First-principles data

With r²SCAN+rVV10, we obtain for the etch step (*O)2SiF2 + H2O(g) + H2O(g) → (*O)SiF2(OH) + *OH + H2O(g) (H2O breaking the Si-O back bond, with a second H2O as the proton's relay; once the site has reacted with 1 HF) on α-cristobalite SiO2(101) surface with 4.9 single silanols/nm² (1.63 nm² surface cell) (remark: not checked against measurements) a co-adsorption energy of both molecules before reaction (negative if bound) of -1.44 eV, a reaction energy (from the separated reactants to the separated products) of -0.26 eV, a reaction energy (from the separated reactants to the separated products, at the best site found) of -0.33 eV, a reaction energy (from the separated reactants to the adsorbed products, before desorption) of -0.88 eV and a desorption energy of the gaseous product of 0.62 eV. With ωB97M-V//r²SCAN+rVV10, we obtain for the reaction N-HfCl3* + NH3 + NH3 → N-HfCl2(NH2)* + NH3·HCl (co-reactant's ligand exchange; following N-H* + HfCl4 → N-HfCl3* + HCl; the grafted Hf is bonded to one N and three NH2 of the surface) on β-Si3N4(0001) surface with 6.0 NH2/nm² and 6.0 NH/nm² (1.50 nm² surface cell) (remark: not checked against measurements) a co-adsorption energy of both molecules before reaction (negative if bound) of -0.90 eV and a reaction energy (from the separated reactants to the adsorbed products, before desorption) of -0.29 eV. With RPBE//r²SCAN+rVV10, we obtain for the etch step (*Si)Si(OH)3 + H2O(g) + NH3(g) → *SiH + NH3(g) + Si(OH)4(g) (H2O breaking the last Si-Si back bond, with NH3 as the proton's relay; once the site has reacted with 2 H2O) on (111) surface of silicon with every outermost atom terminated by a single hydrogen atom (1.15 nm² surface cell) (remark: not checked against measurements) a co-adsorption energy of both molecules before reaction (negative if bound) of -0.50 eV. Calculations on the etch step *Al + *OH + HCl(g) + H2O(g) → *Al-Cl + H2O(g) + H2O(g) (HCl turning OH into H2O, with H2O as the proton's relay) on amorphous Al2O3 with 7.2 OH per nm² (1.11 nm² cell) with r²SCAN+rVV10 (remark: not checked against measurements; one patch of a glass that a learned potential made; the surface is metastable, as it has a lower form) yield a co-adsorption energy of both molecules before reaction (negative if bound) of -1.50 eV. Calculations on the etch step *ZrF5 + *O + HF(g) + H2O(g) → *ZrF5-F + *O-H + H2O(g) (HF splitting its H-F bond over ZrF5 and O, with H2O as the proton's relay) on fluorinated (-111) surface of monoclinic ZrO2 with 18.0 F atoms per nm² (1.33 nm² surface cell) with rev-vdW-DF2//r²SCAN+rVV10 (remark: not checked against measurements; the surface is metastable, as it has a lower form) yield a co-adsorption energy of both molecules before reaction (negative if bound) of -1.55 eV. Calculations on the etch step (*Ge)2(*GeH)GeF + HF(g) + H2O(g) → (*Ge)2GeF2 + *GeH2 + H2O(g) (HF breaking the Ge-Ge dimer bond, with H2O as the proton's relay) on hydrogen-passivated Ge(100)-2×1 surface with one hydrogen atom on each dimer atom (1.28 nm² surface cell) with rev-vdW-DF2//r²SCAN+rVV10 (remark: not checked against measurements) yield a co-adsorption energy of both molecules before reaction (negative if bound) of -0.90 eV, a reaction energy (from the separated reactants to the separated products) of -0.54 eV, a reaction energy (from the separated reactants to the adsorbed products, before desorption) of -0.85 eV and a desorption energy of the gaseous product of 0.31 eV. With HSE06-D3(BJ)//r²SCAN+rVV10, we obtain for the etch step *Ga + *OH + HF(g) + H2O(g) → *Ga-F + H2O(g) + H2O(g) (HF turning OH into H2O, with H2O as the proton's relay) on GaN(10-10), with one OH on each top Ga and one H on each top N (0.99 nm² cell) (remark: not checked against measurements) a co-adsorption energy of both molecules before reaction (negative if bound) of -1.24 eV, a reaction energy (from the separated reactants to the separated products) of -0.20 eV, a reaction energy (from the separated reactants to the separated products, at the best site found) of -0.20 eV, a reaction energy (from the separated reactants to the adsorbed products, before desorption) of -1.17 eV and a desorption energy of both gaseous products of 0.97 eV. Calculations on the etch step (*Ge)2(*SiH)GeF + HF(g) + H2O(g) → (*Ge)(*SiH)GeF2 + *GeH + H2O(g) (HF breaking the Ge-Ge back bond, with H2O as the proton's relay) on Si0.5Ge0.5(100)(2×1) with one H per dimer atom (1.22 nm² surface cell) with ωB97M-V//r²SCAN+rVV10 (remark: not checked against measurements; one random arrangement of the alloy) yield a co-adsorption energy of both molecules before reaction (negative if bound) of -1.00 eV, a reaction energy (from the separated reactants to the separated products) of -0.02 eV, a reaction energy (from the separated reactants to the adsorbed products, before desorption) of -0.50 eV and a desorption energy of the gaseous product of 0.48 eV. With r²SCAN+rVV10, we obtain for the etch step *AlF + *N + HF(g) + HF(g) → *AlF-F + *N-H + HF(g) (HF splitting its H-F bond over AlF and N, with a second HF as the proton's relay) on AlN(10-10) with each surface Al terminated by one F and each surface N by one H (0.93 nm² surface cell) (remark: not checked against measurements) a co-adsorption energy of both molecules before reaction (negative if bound) of -1.16 eV, a reaction energy (from the separated reactants to the separated products) of -0.03 eV, a reaction energy (from the separated reactants to the adsorbed products, before desorption) of -0.57 eV and a desorption energy of the gaseous product of 0.54 eV. Calculations on the etch step (*C)3Si(OH) + H2O(g) + H2O(g) → (*C)2Si(OH)2 + *CH + H2O(g) (H2O breaking the Si-C back bond, with a second H2O as the proton's relay) on 4H-SiC(0001), with one OH on each top Si atom (0.98 nm² cell) with HSE06-D3(BJ)//r²SCAN+rVV10 (remark: not checked against measurements; on the hexagonally stacked one of this polytype's two terraces) yield a co-adsorption energy of both molecules before reaction (negative if bound) of -0.98 eV, a reaction energy (from the separated reactants to the separated products) of 2.08 eV, a reaction energy (from the separated reactants to the separated products, at the best site found) of 1.81 eV and a reaction energy (from the separated reactants to the adsorbed products, before desorption) of 1.59 eV. With r²SCAN+rVV10, we obtain for the etch step *TiF2 + *O + HF(g) + HF(g) → *TiF2-F + *O-H + HF(g) (HF splitting its H-F bond over TiF2 and O, with a second HF as the proton's relay) on rutile-type TiO2(110) fluorinated to 5.2 terminal F and 5.2 bridging F per square nanometer (1.15 nm² cell, site where one titanium atom initially has bonds of 1.86, 1.90, 1.90 and 2.02 Å to oxygen and 1.97 and 1.97 Å to fluorine) (remark: not checked against measurements; sensitive to the slab's thickness; the surface is metastable, as it has a lower form) a co-adsorption energy of both molecules before reaction (negative if bound) of -0.69 eV, a reaction energy (from the separated reactants to the separated products) of 0.43 eV and a reaction energy (from the separated reactants to the adsorbed products, before desorption) of 0.01 eV.